## cubic CuAl in Pm-3m
DFT-PBEsol results
remark: without LO-TO splitting
highest optical phonon frequency at Γ: 254 1/cm